Formula & Symmetry & Functional & Result \\
\hline
Ga$_{3}$PtY$_{4}$ & Imm2, #44 & r2SCAN with the coupling to phonons & Sommerfeld constant γ from r2SCAN 13.79 mJ/(mol K²) \\
LaBiSe & P4/nmm & r2SCAN & enthalpy of formation -1.65 eV per atom \\